Calculated properties

At the CAM-B3LYP level, Se substituting for Te in W3MoS7Te (P3m1) (1 in 4) (remark: doubtful: the step to a band edge, which was taken from another method's bands, may not hold here) shows a theoretical widest DOS gap near the Fermi level E<sub>F</sub> of 3.748 eV and a theoretical gap between the highest occupied and lowest unoccupied levels of 3.748 eV.